Relaxed structures from a DFT study of atomic B adsorbed on Rh(111) precovered with 23.5 B per nm²

They can include metastable forms and reference structures, such as a clean host or a free molecule. Learned potentials proposed many of the starting structures, and made any amorphous part.

A slab (B38Rh100), relaxed in rev-vdW-DF2 with the first 50 atoms held:
138
Lattice="13.4753 0 0 -6.7377 11.67 0 0 0 22.5" pbc="T T F"
Rh 0 1.556 6
Rh 2.695 1.556 6
Rh 5.39 1.556 6
Rh 8.085 1.556 6
Rh 10.78 1.556 6
Rh -1.347 3.89 6
Rh 1.348 3.89 6
Rh 4.043 3.89 6
Rh 6.738 3.89 6
Rh 9.433 3.89 6
Rh -2.695 6.224 6
Rh 0 6.224 6
Rh 2.695 6.224 6
Rh 5.39 6.224 6
Rh 8.085 6.224 6
Rh -4.043 8.558 6
Rh -1.347 8.558 6
Rh 1.348 8.558 6
Rh 4.043 8.558 6
Rh 6.738 8.558 6
Rh -5.39 10.892 6
Rh -2.695 10.892 6
Rh 0 10.892 6
Rh 2.695 10.892 6
Rh 5.39 10.892 6
Rh 1.348 0.778 8.2
Rh 4.043 0.778 8.2
Rh 6.738 0.778 8.2
Rh 9.433 0.778 8.2
Rh 12.128 0.778 8.2
Rh 0 3.112 8.2
Rh 2.695 3.112 8.2
Rh 5.39 3.112 8.2
Rh 8.085 3.112 8.2
Rh 10.78 3.112 8.2
Rh -1.347 5.446 8.2
Rh 1.348 5.446 8.2
Rh 4.043 5.446 8.2
Rh 6.738 5.446 8.2
Rh 9.433 5.446 8.2
Rh -2.695 7.78 8.2
Rh 0 7.78 8.2
Rh 2.695 7.78 8.2
Rh 5.39 7.78 8.2
Rh 8.085 7.78 8.2
Rh -4.043 10.114 8.2
Rh -1.347 10.114 8.2
Rh 1.348 10.114 8.2
Rh 4.043 10.114 8.2
Rh 6.738 10.114 8.2
Rh 0.002 9.344 10.33
Rh 8.077 9.334 10.346
Rh 2.694 0.009 10.402
Rh 5.372 0.015 10.359
Rh 8.091 0.007 10.361
Rh 10.78 0.006 10.396
Rh -1.344 2.34 10.371
Rh 1.347 2.333 10.386
Rh 4.024 2.34 10.372
Rh 9.431 2.336 10.352
Rh 6.733 2.352 10.374
Rh -2.695 4.677 10.358
Rh 0.001 4.664 10.395
Rh 2.687 4.661 10.367
Rh 5.385 4.67 10.381
Rh 8.074 4.667 10.369
Rh -4.037 7.004 10.375
Rh -1.358 7.006 10.367
Rh 1.34 7.003 10.367
Rh 4.045 6.993 10.374
Rh 6.729 6.997 10.357
Rh -2.679 9.334 10.388
Rh 2.693 9.341 10.357
Rh 5.381 9.335 10.356
Rh 6.737 11.635 10.352
Rh -0.017 1.484 12.516
Rh 5.414 1.586 12.544
Rh 9.428 3.85 12.541
Rh -0.029 10.994 12.544
Rh 8.098 1.629 12.605
Rh 10.772 1.584 12.634
Rh 4.033 3.901 12.55
Rh 0.021 6.19 12.567
Rh 2.705 6.248 12.611
Rh 8.105 6.245 12.567
Rh -4.063 8.549 12.587
Rh 3.987 8.522 12.579
Rh 6.709 8.541 12.621
Rh 1.38 8.568 12.587
Rh -5.441 10.85 12.599
Rh 5.345 6.222 12.73
Rh -1.332 8.576 12.719
Rh 5.385 10.84 12.713
Rh -2.679 10.863 12.669
Rh -1.376 3.868 12.785
Rh 6.776 3.95 12.814
Rh -2.716 6.283 12.757
Rh 2.685 10.959 12.813
Rh 1.345 3.832 12.88
Rh 2.693 1.475 13.021
B -0.149 2.906 14.028
B 0.005 9.539 13.985
B 10.567 4.603 14.137
B 6.957 0.71 14.234
B 2.765 4.845 14.204
B 1.31 5.673 14.221
B 11.884 0.661 14.325
B 8.944 4.935 14.284
B -1.42 5.378 14.298
B 2.935 9.404 14.286
B 1.352 0.387 14.439
B 4.272 0.612 14.434
B 4.197 2.332 14.411
B 7.36 7.386 14.393
B 0.211 7.886 14.444
B 5.529 7.87 14.353
B -2.654 8.281 14.418
B 8.08 8.852 14.366
B 4.723 9.264 14.409
B 1.099 10.783 14.363
B 8.618 0.67 14.467
B 10.215 0.712 14.517
B 5.654 3.201 14.491
B 5.674 4.873 14.52
B 7.48 5.582 14.546
B -1.475 7.164 14.497
B -3.689 9.526 14.486
B 4.183 10.806 14.451
B -3.675 11.252 14.619
B -0.12 1.315 14.742
B 1.29 2.193 14.746
B 2.642 3.113 14.736
B 5.64 1.547 14.807
B 4.111 4.005 14.761
B -0.094 6.281 14.845
B 1.377 9.092 14.817
B -5.091 10.426 14.786
B 6.072 6.421 14.885

A slab (B38Rh100), relaxed in rev-vdW-DF2 with the first 50 atoms held:
138
Lattice="13.4753 0 0 -6.7377 11.67 0 0 0 22.5" pbc="T T F"
Rh 0 1.556 6
Rh 2.695 1.556 6
Rh 5.39 1.556 6
Rh 8.085 1.556 6
Rh 10.78 1.556 6
Rh -1.347 3.89 6
Rh 1.348 3.89 6
Rh 4.043 3.89 6
Rh 6.738 3.89 6
Rh 9.433 3.89 6
Rh -2.695 6.224 6
Rh 0 6.224 6
Rh 2.695 6.224 6
Rh 5.39 6.224 6
Rh 8.085 6.224 6
Rh -4.043 8.558 6
Rh -1.347 8.558 6
Rh 1.348 8.558 6
Rh 4.043 8.558 6
Rh 6.738 8.558 6
Rh -5.39 10.892 6
Rh -2.695 10.892 6
Rh 0 10.892 6
Rh 2.695 10.892 6
Rh 5.39 10.892 6
Rh 1.348 0.778 8.2
Rh 4.043 0.778 8.2
Rh 6.738 0.778 8.2
Rh 9.433 0.778 8.2
Rh 12.128 0.778 8.2
Rh 0 3.112 8.2
Rh 2.695 3.112 8.2
Rh 5.39 3.112 8.2
Rh 8.085 3.112 8.2
Rh 10.78 3.112 8.2
Rh -1.347 5.446 8.2
Rh 1.348 5.446 8.2
Rh 4.043 5.446 8.2
Rh 6.738 5.446 8.2
Rh 9.433 5.446 8.2
Rh -2.695 7.78 8.2
Rh 0 7.78 8.2
Rh 2.695 7.78 8.2
Rh 5.39 7.78 8.2
Rh 8.085 7.78 8.2
Rh -4.043 10.114 8.2
Rh -1.347 10.114 8.2
Rh 1.348 10.114 8.2
Rh 4.043 10.114 8.2
Rh 6.738 10.114 8.2
Rh 0.002 9.344 10.33
Rh 8.077 9.334 10.346
Rh 2.694 0.009 10.402
Rh 5.372 0.015 10.359
Rh 8.091 0.007 10.361
Rh 10.78 0.006 10.396
Rh -1.343 2.34 10.371
Rh 1.347 2.333 10.386
Rh 4.024 2.34 10.372
Rh 9.431 2.336 10.352
Rh 6.733 2.352 10.374
Rh -2.695 4.677 10.358
Rh 0.001 4.664 10.395
Rh 2.687 4.661 10.367
Rh 5.385 4.67 10.381
Rh 8.075 4.667 10.369
Rh -4.037 7.004 10.375
Rh -1.357 7.006 10.367
Rh 1.34 7.003 10.367
Rh 4.045 6.993 10.374
Rh 6.729 6.997 10.357
Rh -2.679 9.334 10.389
Rh 2.694 9.342 10.357
Rh 5.381 9.335 10.356
Rh 6.737 11.635 10.352
Rh -0.016 1.484 12.516
Rh 5.414 1.586 12.544
Rh 4.034 3.901 12.549
Rh 9.428 3.851 12.541
Rh -0.029 10.994 12.544
Rh 8.098 1.63 12.604
Rh 10.772 1.584 12.634
Rh 0.021 6.189 12.567
Rh 2.705 6.248 12.611
Rh 8.105 6.245 12.567
Rh -4.063 8.549 12.586
Rh 3.987 8.522 12.579
Rh 6.709 8.54 12.62
Rh 1.381 8.568 12.587
Rh -5.441 10.849 12.599
Rh 5.344 6.222 12.731
Rh -1.331 8.576 12.72
Rh 5.385 10.839 12.713
Rh -2.679 10.862 12.67
Rh -1.376 3.868 12.786
Rh 6.776 3.95 12.813
Rh -2.716 6.284 12.757
Rh 2.685 10.959 12.813
Rh 1.347 3.832 12.88
Rh 2.694 1.474 13.022
B -0.146 2.906 14.028
B 0.006 9.539 13.986
B 10.568 4.603 14.136
B 6.959 0.711 14.234
B 2.765 4.846 14.205
B 1.31 5.674 14.222
B 11.886 0.661 14.325
B 8.946 4.934 14.287
B -1.418 5.379 14.295
B 2.937 9.406 14.288
B 1.351 0.386 14.439
B 4.275 0.612 14.437
B 4.198 2.332 14.409
B 7.362 7.387 14.393
B 0.212 7.886 14.444
B 5.53 7.871 14.354
B -2.654 8.281 14.418
B 8.08 8.854 14.366
B 4.725 9.265 14.407
B 1.1 10.783 14.362
B 8.62 0.67 14.466
B 10.217 0.713 14.517
B 5.655 3.201 14.492
B 5.676 4.873 14.52
B 7.481 5.582 14.546
B -1.475 7.164 14.497
B -3.687 9.526 14.484
B 4.183 10.807 14.451
B -3.674 11.253 14.617
B -0.119 1.316 14.742
B 1.292 2.191 14.747
B 2.643 3.113 14.736
B 5.642 1.547 14.807
B 4.111 4.005 14.761
B -0.093 6.282 14.845
B 1.379 9.093 14.817
B -5.089 10.427 14.788
B 6.074 6.421 14.884

A slab (B38Rh100), relaxed in rev-vdW-DF2 with the first 50 atoms held:
138
Lattice="13.4753 0 0 -6.7377 11.67 0 0 0 22.5" pbc="T T F"
Rh 0 1.556 6
Rh 2.695 1.556 6
Rh 5.39 1.556 6
Rh 8.085 1.556 6
Rh 10.78 1.556 6
Rh -1.347 3.89 6
Rh 1.348 3.89 6
Rh 4.043 3.89 6
Rh 6.738 3.89 6
Rh 9.433 3.89 6
Rh -2.695 6.224 6
Rh 0 6.224 6
Rh 2.695 6.224 6
Rh 5.39 6.224 6
Rh 8.085 6.224 6
Rh -4.043 8.558 6
Rh -1.347 8.558 6
Rh 1.348 8.558 6
Rh 4.043 8.558 6
Rh 6.738 8.558 6
Rh -5.39 10.892 6
Rh -2.695 10.892 6
Rh 0 10.892 6
Rh 2.695 10.892 6
Rh 5.39 10.892 6
Rh 1.348 0.778 8.2
Rh 4.043 0.778 8.2
Rh 6.738 0.778 8.2
Rh 9.433 0.778 8.2
Rh 12.128 0.778 8.2
Rh 0 3.112 8.2
Rh 2.695 3.112 8.2
Rh 5.39 3.112 8.2
Rh 8.085 3.112 8.2
Rh 10.78 3.112 8.2
Rh -1.347 5.446 8.2
Rh 1.348 5.446 8.2
Rh 4.043 5.446 8.2
Rh 6.738 5.446 8.2
Rh 9.433 5.446 8.2
Rh -2.695 7.78 8.2
Rh 0 7.78 8.2
Rh 2.695 7.78 8.2
Rh 5.39 7.78 8.2
Rh 8.085 7.78 8.2
Rh -4.043 10.114 8.2
Rh -1.347 10.114 8.2
Rh 1.348 10.114 8.2
Rh 4.043 10.114 8.2
Rh 6.738 10.114 8.2
Rh 9.431 6.987 10.347
Rh 5.377 9.342 10.345
Rh 8.081 9.335 10.331
Rh 2.691 0.007 10.44
Rh 5.377 0.001 10.365
Rh 8.084 0.007 10.376
Rh 10.777 0.014 10.398
Rh -1.339 2.344 10.383
Rh 1.349 2.336 10.38
Rh 4.032 2.335 10.358
Rh 6.752 2.347 10.351
Rh 9.432 2.349 10.389
Rh 0.001 4.664 10.404
Rh 2.687 4.666 10.354
Rh 5.387 4.67 10.371
Rh 8.081 4.663 10.388
Rh 10.776 4.657 10.357
Rh -1.352 7.003 10.355
Rh 1.335 7.009 10.37
Rh 4.048 7.005 10.361
Rh 6.727 6.999 10.351
Rh -2.678 9.343 10.403
Rh -0.013 9.336 10.356
Rh 2.685 9.345 10.363
Rh 6.73 11.645 10.351
Rh 0.012 1.489 12.521
Rh 5.398 1.578 12.515
Rh 4.047 3.902 12.527
Rh -2.704 6.233 12.51
Rh -4.07 8.501 12.533
Rh 8.085 1.626 12.616
Rh 10.778 1.612 12.644
Rh 0.056 6.206 12.587
Rh 8.065 6.22 12.588
Rh 2.733 6.266 12.569
Rh 3.988 8.544 12.573
Rh 6.698 8.537 12.572
Rh 1.375 8.577 12.617
Rh -5.456 10.824 12.638
Rh -0.055 10.97 12.587
Rh 6.737 3.91 12.709
Rh 9.383 3.881 12.652
Rh 5.349 6.22 12.746
Rh 5.391 10.859 12.712
Rh -1.342 3.884 12.817
Rh 2.689 10.979 12.807
Rh 1.377 3.837 12.879
Rh -1.378 8.552 12.853
Rh -2.773 10.798 12.926
Rh 2.717 1.5 12.974
B -0.124 2.923 14.046
B 0.018 9.511 14.029
B 4.358 0.647 14.128
B 10.663 4.63 14.146
B 2.878 4.842 14.144
B 1.453 5.703 14.17
B 8.198 9.076 14.161
B 7 0.671 14.274
B 11.928 0.684 14.316
B 5.508 7.915 14.307
B 2.912 9.439 14.274
B 9.172 5.345 14.391
B -1.276 7.044 14.376
B 7.341 7.652 14.43
B 4.681 9.286 14.426
B 1.138 10.756 14.371
B 1.444 0.459 14.465
B 8.66 0.668 14.465
B 10.256 0.743 14.529
B 4.234 2.314 14.475
B 5.706 3.216 14.5
B 5.848 4.886 14.462
B -1.292 5.302 14.502
B -2.811 7.905 14.454
B -3.524 9.355 14.48
B -4.496 10.695 14.538
B 4.194 10.838 14.454
B 0.288 7.847 14.58
B -0.065 1.326 14.741
B 1.329 2.235 14.73
B 2.696 3.123 14.718
B 4.182 4.004 14.736
B 7.69 5.906 14.675
B -2.796 6.23 14.722
B 5.696 1.54 14.786
B 6.159 6.492 14.805
B 0.077 6.185 14.891
B 1.392 9.079 14.873
